Compound & System & Theory & Total IAO charge on the outer water molecules [e] \\
\hline
aqueous [Ba(C5H7O2)(H2O)7]⁺ & capped square antiprismatic, singlet, ligand bound by 2 carbonyl O; ligand, in any protonation state: acetylacetonate & ωB97M-V/SMD//B3LYP-D4 with 12 explicit outer waters & 0.08 \\
aqueous-phase [As(C2O4)(OH)2]− & seesaw, singlet, ligand bound by 2 carboxyl O; ligand, in any protonation state: oxalate & ωB97M-V/SMD//B3LYP-D4 with 12 explicit outer waters & -0.22 \\
[TiO(C6H4NO2)(OH)3]²⁻ dianion in the aqueous phase & octahedral, singlet, ligand bound by 1 carboxyl O and 1 ring N; ligand, in any protonation state: picolinate & ωB97M-V/SMD//B3LYP-D4 with 12 explicit outer waters & -0.69 \\
aqueous [Ir(C2H3O2)(H2O)5]²⁺ & octahedral, singlet, ligand bound by 1 carboxyl O; ligand, in any protonation state: acetate & ωB97M-V/SMD//B3LYP-D4 with 12 explicit outer waters & 0.70 \\
[Ba(C2H4O7P2)(H2O)4]²⁻ dianion in the aqueous phase & capped trigonal prismatic, singlet, ligand bound by 3 phosphoryl O, protonated at alcohol O; ligand, in any protonation state: 1-hydroxyethane-1,1-diphosphonate & ωB97M-V/SMD//B3LYP-D4 with 12 explicit outer waters & -0.58 \\
Mo(SO4)(H2O)5⁺ (aq) & octahedral, quartet, ligand bound by 1 sulfuryl O; ligand, in any protonation state: sulfate & ωB97M-V/SMD//B3LYP-D4 with 12 explicit outer waters & 0.54 \\
aqueous-phase [Hg(NO3)2(H2O)4] & octahedral, singlet, ligand bound by 2 O; ligand, in any protonation state: nitrate & ωB97M-V/SMD//B3LYP-D4 with 12 explicit outer waters & 0.28 \\
TiF(OH)(H2O)4⁺ (aq) & octahedral, doublet & ωB97M-V/SMD//B3LYP-D4 with 12 explicit outer waters & 0.37 \\
aqueous [Ce(C2H5O7P2)(OH)(H2O)4] & dodecahedral, singlet, ligand bound by 3 phosphoryl O, protonated at alcohol O and phosphoryl O; ligand, in any protonation state: 1-hydroxyethane-1,1-diphosphonate & ωB97M-V/SMD//B3LYP-D4 with 12 explicit outer waters & 0.22 \\
aqueous-phase [Hf(C6H4O2)2(H2O)3] & pentagonal bipyramidal, singlet, ligand bound by 4 phenolic O; ligand, in any protonation state: catecholate & ωB97M-V/SMD//B3LYP-D4 with 12 explicit outer waters & 0.07 \\
aqueous [Fe(CH2N5)(OH)(H2O)4] & octahedral, quintet, ligand bound by 1 ring N; ligand, in any protonation state: 5-aminotetrazolate & ωB97M-V/SMD//B3LYP-D4 with 12 explicit outer waters & -0.12 \\
aqueous species Sc(NH2O)(H2O)5²⁺ & pentagonal bipyramidal, singlet, ligand bound by 1 O on N and 1 amine N; ligand, in any protonation state: hydroxylamine & ωB97M-V/SMD//B3LYP-D4 with 12 explicit outer waters & 0.61 \\
aqueous [As(H2PO4)2(OH)] & trigonal pyramidal, singlet, ligand bound by 2 phosphoryl O, protonated at phosphoryl O ×4; ligand, in any protonation state: phosphate & ωB97M-V/SMD//B3LYP-D4 with 12 explicit outer waters & 0.25 \\
aqueous-phase [Ca(C6H4O2)(OH)(H2O)4]− & capped octahedral, singlet, ligand bound by 2 phenolic O; ligand, in any protonation state: catecholate & ωB97M-V/SMD//B3LYP-D4 with 12 explicit outer waters & -0.33 \\